DFT results

Q: What does MACE-MPA-0 (machine-learned potential) give for Be₂HgZnSe₄ (space group Cm)?
A: The shear modulus (Hill average) is 27.62 GPa, the Young's modulus (Hill average) is 72.25 GPa, the Poisson's ratio (Hill average) is 0.308, the longitudinal speed of sound in a polycrystal is 4.197 km/s, the transverse speed of sound in a polycrystal is 2.211 km/s and the elastic Debye temperature is 262.5 K.

Task: estimate the PBEsol result for In₄P₂AsSb (space group P3m1).
Answer: shear modulus (Hill average) 24.70 GPa, Young's modulus (Hill average) 64.56 GPa, elastic constant C11 89.76 GPa, elastic constant C12 43.01 GPa, elastic constant C13 31.58 GPa and elastic constant C33 109.4 GPa